crystal; space group; case; theory; ionization potential (IP) [eV]
1T-hafnium diselenide; P-3m1; free-standing 2D crystal, 2 layers; GGA-PBE; 5.5